Simulation summary

[PBE] HfTi2N3 (P21/m): density = 8.445 g/cc, nearest-neighbor distance averaged over all atoms = 2.136 angstrom, length of lattice vector a = 5.353 angstrom, lattice constant b = 3.084 angstrom, cell parameter along the c axis = 7.534 angstrom, cell angle beta (conventional cell) = 90.29 degrees
[r2SCAN] Cd4N6ICl (C2): density = 6.533 g/cc, nearest-neighbor distance averaged over all atoms = 1.970 angstrom, length of lattice vector a = 7.507 angstrom, lattice constant b = 8.220 angstrom, cell parameter along the c axis = 5.781 angstrom, cell angle beta (conventional cell) = 97.33 degrees